Computed values

- Zn2Mg2S3Se (Pmm2): PBEsol formation energy -1.0 eV/atom
- Rb4KI5 (Immm), neutral I vacancy (site 3 of 3), 30-atom cell, from the pure elements: PBEsol formation energy 3.7 eV